RPBE on rescaled r²SCAN geometries gives the O$_{\mathrm{i}}$ defect in cubic ZrC [Fm$\bar{3}$m, #225] (O takes a site of C and pushes that atom out, under 1 bar each of H2O and H2, if no compound forms) (remark: not checked against measurements) a log₁₀ solubility of O (O/host atomic ratio) at 100 °C of -20.5, a log₁₀ solubility of O (O/host atomic ratio) at 400 °C of -11.7 and a log₁₀ solubility of O (O/host atomic ratio) at 800 °C of -7.4.

PBE0-D3(BJ)//ωB97X-D3(BJ) gives the gas-phase protolysis Pt(CH3)3Cp + HBr → Pt(CH3)2CpBr + CH4 (remark: the same calculation in ωB97M-V missed its lab check on activation energies) an enthalpy change at 298 K from the separated reactants to the singlet activated complex of step 2 of 2 of 92.7 kJ/mol.